We ran r²SCAN on BaPPd in P2₁3 and found that its volume is 24.0 Å³/atom.